DFT results

## orthorhombic silicon(IV) selenide, substitutional copper impurity at the silicon site, 1 out of 12
DD-RSH-CAM results
theoretical gap between filled and empty levels: 0.954 eV
net spin moment of the cell: 1 μB
largest spin moment on one atom: 0.546 μB

## monoclinic Na2NiPbO4 [P2/m]
HSE06 hybrid DFT results
theoretical gap between filled and empty levels: 2.068 eV
largest spin moment on one atom: 1.744 μB

## tetragonal ZnSnSb2 (zinc tin antimonide) [I-42d], substitutional cadmium impurity at the zinc site, 1 out of 8
DFT (PBEsol) results
theoretical gap between filled and empty levels: 0.021 eV

## monoclinic Si3Ge2Sn [Pm], neutral missing tin atom (next to 1 Ge and 3 Si), cell size N_atoms = 24
HSE06 hybrid DFT results
theoretical gap between filled and empty levels: 0.000 eV

## černýite (copper cadmium tin sulphide), substitutional tellurium impurity at the copper site, 1 out of 8
DFT (PBEsol) results
theoretical gap between filled and empty levels: 0.000 eV

## hexagonal ordered SrAuP0.5As0.5 [P-6m2], neutral gold-on-arsenic antisite, cell size N_atoms = 24
HSE06 hybrid DFT results
theoretical gap between filled and empty levels: 0.000 eV

## InPb2I5 [Fmmm], Zn substituting for In, 1 in 4
r2SCAN meta-GGA results
theoretical gap between filled and empty levels: 0.643 eV

## stannite Cu2ZnSiTe4 [I-42m], substitutional antimony impurity at the zinc site, 1 out of 4
optPBE-vdW results
theoretical gap between filled and empty levels: 0.000 eV

## monoclinic LaAs5 [P2_1/m], neutral missing lanthanum atom, cell size N_atoms = 36
HSE06 hybrid DFT results
theoretical gap between filled and empty levels: 0.000 eV

## tetragonal CuAl2AsSe2 [I-4m2], substitutional antimony impurity at the selenium site, 1 out of 10
evGW0@r2SCAN results
theoretical gap between filled and empty levels: 0.606 eV

## Tl2PdClBr3 [Amm2]
DFT-LDA results
theoretical gap between filled and empty levels: 0.601 eV

## Mo3Pt2N [P4132], In substituting for Mo, 1 in 12
DFT-LDA results
theoretical gap between filled and empty levels: 0.000 eV

## trigonal ordered In0.25Ga0.75Te0.5Se0.5 [P3m1], neutral gallium-on-tellurium antisite (site 1 of 4), cell size N_atoms = 48
rVV10 results
theoretical gap between filled and empty levels: 0.000 eV

## monoclinic Sb4Te3 [C2/m]
TM results
theoretical gap between filled and empty levels: 0.000 eV

## hexagonal CdO (cadmium monoxide) [P6_3mc], neutral cadmium self-interstitial, cell size N_atoms = 32
r2SCAN+D3(BJ) results
theoretical gap between filled and empty levels: 0.000 eV

## K2MnCl6 [Fm-3m], S substituting for Cl, 1 in 24
r2SCAN meta-GGA results
theoretical gap between filled and empty levels: 0.000 eV

## CrF5 [Pbcm], Cl substituting for F (site 3 of 4), 1 in 20
rVV10 results
theoretical gap between filled and empty levels: 0.000 eV

## monoclinic ordered In0.4Ga0.6P0.2Sb0.8 [Cm], substitutional selenium impurity at the antimony site (next to 1 Ga and 3 In), 1 out of 12
r2SCAN meta-GGA results
theoretical gap between filled and empty levels: 0.000 eV

## α-TeO2 [P41212], P substituting for Te, 1 in 8
RS-DDH results
remark: doubtful
theoretical gap between filled and empty levels: 1.173 eV

## monoclinic Ba2UCu2Se5 [C2/m], substitutional phosphorus impurity at the selenium site (site 3 of 3), 1 out of 15
HSE03 results
remark: doubtful: the moment doesn't fit the electron count, so bands are partly filled on this k-mesh
theoretical gap between filled and empty levels: 0.000 eV
net spin moment of the cell: 6.499 μB
largest spin moment on one atom: 2.046 μB

## trigonal Cd3Hg3S5Te [P3m1]
HSEsol results
remark: doubtful: the run may have ended in a false, metastable or unconverged electronic or spin state
theoretical gap between filled and empty levels: 0.083 eV

## hexagonal CaMo6Te6 [P-6], neutral molybdenum self-interstitial, cell size N_atoms = 26
r2SCAN meta-GGA results
theoretical gap between filled and empty levels: 0.000 eV

## cubic PtN2 (platinum dinitride) [Pa-3], substitutional zinc impurity at the nitrogen site, 1 out of 16
rMS-RPBEl results
theoretical gap between filled and empty levels: 0.000 eV

## orthorhombic Hg3SeTe2 [Imm2], substitutional bismuth impurity at the tellurium site, 1 out of 10
r2SCAN meta-GGA results
theoretical gap between filled and empty levels: 0.000 eV

## triclinic Pb3SSe2 [P-1], neutral lead self-interstitial, cell size N_atoms = 24
AM05 results
theoretical gap between filled and empty levels: 0.045 eV

## Cd3ZnS3Te [P3m1], Ga substituting for Zn, 1 in 4
HSE06 hybrid DFT results
theoretical gap between filled and empty levels: 0.000 eV

## monoclinic ordered TiSnS2.5Se1.5 [Cm], neutral missing sulfur atom (site 3 of 4), cell size N_atoms = 24
r2SCAN+rVV10 results
theoretical gap between filled and empty levels: 0.000 eV

## rhombohedral LiSnAs [R-3m], substitutional germanium impurity at the arsenic site, Ge doping level: 12.5%
DFT (PBEsol) results
theoretical gap between filled and empty levels: 0.000 eV

## SbTe [P-3m1], Sn substituting for Sb (site 1 of 3), 1 in 24
HSE06+D3(BJ) results
theoretical gap between filled and empty levels: 0.000 eV

## monoclinic Ag2HgSnS2Te2 [C2], substitutional thallium impurity at the mercury site, 1 out of 4
HSE06 hybrid DFT results
theoretical gap between filled and empty levels: 0.000 eV

## orthorhombic ordered Pb3SnSe1.5Te2.5 [Amm2], neutral missing tellurium atom (site 4 of 4), cell size N_atoms = 32
optB86b-vdW results
theoretical gap between filled and empty levels: 0.000 eV

## wolframite-type nickel(II) molybdate, substitutional rhodium impurity at the nickel site, 1 out of 4
AM05 results
remark: not the ground state
theoretical gap between filled and empty levels: 0.000 eV